Simulation summary

Task: estimate the DFT-LDA result for Ca:Hf₀.₅Zr₀.₅O₂ in the antipolar Pbca phase, 3.12 cation% Ca, with compensating V_O on 1.56% of O sites (epitaxial constraint: polar phase (111), biaxial strain +1%, orientation of lowest energy for this phase, 1 SQS, Zr₁₆Hf₁₅CaO₆₃) (remark: not checked against measurements).
Answer: shortest edge of the pseudocubic cell 5.006 Å, middle edge of the pseudocubic cell 5.054 Å and longest edge of the pseudocubic cell 5.224 Å

Q: What does DFT (PBEsol) give for tetragonal P42/nmc HfO₂ with Y and Nb substituting 12.5% and 12.5% of the cations, respectively (fully relaxed, single Hf₂₄Y₄Nb₄O₆₄ SQS) (remark: not checked against measurements)?
A: The shortest edge of the pseudocubic cell is 5.079 Å, the middle edge of the pseudocubic cell is 5.096 Å and the longest edge of the pseudocubic cell is 5.162 Å.

Q: What does r²SCAN+rVV10 give for tetragonal (P42/nmc) ZrO2 with La on 6.25% of the cation sites and W on 3.12% of the cation sites (stress-free, one quasi-random Zr29La2WO64 cell) (remark: not checked against measurements)?
A: The shortest edge of the pseudocubic cell is 5.124 Å, the middle edge of the pseudocubic cell is 5.124 Å and the longest edge of the pseudocubic cell is 5.231 Å.

Q: What does DFT-LDA give for cerium-doped tetragonal-phase ZrO₂ (P42/nmc), doping level 18.8% of cation sites (fully relaxed, single Zr₂₆Ce₆O₆₄ SQS)?
A: The shortest edge of the pseudocubic cell is 5.098 Å, the middle edge of the pseudocubic cell is 5.101 Å and the longest edge of the pseudocubic cell is 5.145 Å.